DFT-r2SCAN gives the (001) face of PdSnTe (space group Pbca) a vacuum work function of 5.00 eV.

r²SCAN+rVV10 predicts that marcasite-type CoTe2 has a magnetic moment of 0.33 μ_B/atom.

DFT-r2SCAN predicts that B4W (space group P6_3/mmc) has an E_f of -0.24 eV per atom.

DFT-r2SCAN predicts that HfNi2Zr (space group Pmc2_1) has a modulus of elasticity in shear of 37 GPa and a Young's modulus of 103 GPa.

DFT-HSE06 predicts that As2CdMg2 (space group Ibca) has a computed direct band gap of 1.42 eV and a bandgap calculated with spin–orbit coupling (SOC) of 1.33 eV.

DFT-r2SCAN gives Nb2S3Se3 (space group P-1) a magnetic moment of 0.00 μ_B/atom.

DFT-HSE06 predicts that ilmenite-type GeMnO3 (space group R-3) has a computed band gap of 3.63 eV.

DFT-r2SCAN gives Sc3AsSe (space group P4/nmm) a V/N of 20.1 Å^3/atom.